First-principles data

cubic Laves phase SrPd2 [Fd-3m]
functional: PBEsol
lowest Γ-point phonon frequency excluding acoustic modes (imaginary reported as negative): 82.72 cm^-1

3R-MoS₂ [#160], [112̄0] axis strained uniaxially by +1.2%
functional: PBE+D3(BJ)
lowest Γ-point phonon frequency excluding acoustic modes (imaginary reported as negative): 284.5 cm^-1

PtS2 [P-3m1], +1% biaxial strain in the (0001) plane
functional: PBE+D3(BJ)
lowest Γ-point phonon frequency excluding acoustic modes (imaginary reported as negative): 289.3 cm^-1

Ge₂Al₂O₅ [#164]
functional: rVV10
lowest Γ-point phonon frequency excluding acoustic modes (imaginary reported as negative): -151.2 cm^-1

In₂AlGa₃N₆ [#157]
functional: GFN1-xTB (tight binding)
lowest Γ-point phonon frequency excluding acoustic modes (imaginary reported as negative): 82.06 cm^-1

NbTiN₂ [#187]
functional: PET-OMAD-S (machine-learned potential)
lowest Γ-point phonon frequency excluding acoustic modes (imaginary reported as negative): 199.6 cm^-1

NiCl₂, 2D sheet, isotropic in-plane strain of +1.2%
functional: PBEsol
lowest Γ-point phonon frequency excluding acoustic modes (imaginary reported as negative): 171.9 cm^-1

AlB2-type ZrB₂
functional: PET-OMat-S (machine-learned potential)
lowest Γ-point phonon frequency excluding acoustic modes (imaginary reported as negative): 449.2 cm^-1

alpha-AlH₃, [0001] axis strained uniaxially by -2%
functional: r²SCAN
lowest Γ-point phonon frequency excluding acoustic modes (imaginary reported as negative): 328.7 cm^-1

Zn₂PCl [#115]
functional: PBE
lowest Γ-point phonon frequency excluding acoustic modes (imaginary reported as negative): -139.4 cm^-1

InGaN2 [P3m1]
functional: GFN1-xTB (tight binding)
lowest Γ-point phonon frequency excluding acoustic modes (imaginary reported as negative): 78.77 cm^-1

wurtzite InP, [11̄00] axis strained uniaxially by +0.8%
functional: GFN1-xTB (tight binding)
lowest Γ-point phonon frequency excluding acoustic modes (imaginary reported as negative): 46.32 cm^-1